Simulation summary

r²SCAN+rVV10 run on NaTl4In5Se10 in R-3m finished: formation energy = -0.72 eV/atom
r²SCAN+U+rVV10 run on Li2Fe2O3 in C2 finished: formation energy = -1.69 eV/atom
r²SCAN run on Ce3ZrO8 in Pm-3m finished: formation energy = -3.68 eV/atom
LDA run on IrPd11Au4Sn13Sb3 in P3m1 finished: formation energy = -0.43 eV/atom
r²SCAN run on Ca3Mg2Ge2WO12 in I41/acd finished: formation energy = -2.71 eV/atom
r²SCAN run on CaTmAu2 in Fm-3m finished: formation energy = -0.87 eV/atom
r²SCAN run on NiFeHf3Mo17S39 in P1 finished: formation energy = -0.96 eV/atom
r²SCAN run on BaPt2Sn in P63/mmc finished: formation energy = -0.80 eV/atom
r²SCAN run on Ti2InBi in P4/nmm, no spin finished: formation energy = 0.03 eV/atom
r²SCAN run on Cu2W4O13 in P1 finished: formation energy = -1.99 eV/atom
r²SCAN+U run on CaFeTiSb2(PO4)6 in R3 finished: formation energy = -2.44 eV/atom
r²SCAN run on Na23Nb8O32 in Cm finished: formation energy = -2.41 eV/atom
GGA-PBEsol run on Ni2Ga2Al in P-3m1 finished: formation energy = -0.52 eV/atom
HSE06+D3 run on Mg3Sc2Al8Te8S10 in P-3m1 finished: formation energy = -1.13 eV/atom
HSE06 run on Ba2BiTaO6 in R-3 finished: formation energy = -2.57 eV/atom
rev-vdW-DF2 run on TiMoTe in P4/nmm finished: formation energy = -0.37 eV/atom
r²SCAN run on tetragonal LiYO2 finished: formation energy = -3.14 eV/atom
HSE06 run on Li2Sc3Ti4N9 in C2/m finished: formation energy = -1.66 eV/atom
HSE06 run on ZnCo2F6 in P42/mnm finished: formation energy = -2.52 eV/atom
r²SCAN+rVV10 run on Sb3AsTe2 in P-3m1 finished: formation energy = -0.05 eV/atom
r²SCAN+rVV10 run on WONH in P3m1 finished: formation energy = -1.22 eV/atom
r²SCAN run on BaMgPt in P4/nmm finished: formation energy = -0.75 eV/atom
r²SCAN+rVV10 run on Cs2ZrSnTe4 in Pbcm finished: formation energy = -1.02 eV/atom
r²SCAN+rVV10 run on Zr3In2N2 in P-3m1 finished: formation energy = -1.23 eV/atom